Computed values

Task: estimate the LAK on r²SCAN geometries result for an O atom (bonded to 3 In; 3.36 Å from the defect) at interstitial H (charge -1; as H on metal; nearest metals Ga at 1.7 Å, Zn at 1.8 Å, Ga at 2.5 Å, In at 2.9 Å and In at 3.2 Å) in amorphous InGaZnO4 (cooled at 3 K/ps) (remark: such values missed their lab check; a learned potential made the glass; usually not the lowest form at this charge).
Answer: ¹⁷O C_Q 3.35 MHz